Computed values

r2SCAN meta-GGA gives monoclinic WMoHf2O10 (#6) a volume of 12.8 Å³/atom. HSE06 hybrid DFT predicts that monoclinic SbIn3S4Te2 (#8) has a lattice constant a of 13.15 Å, a lattice constant b of 7.623 Å, a lattice constant c of 8.272 Å, a density of 4.254 g/cm³, a mean distance to the nearest neighbour of 2.535 Å and a β of the conventional cell of 126.9 °.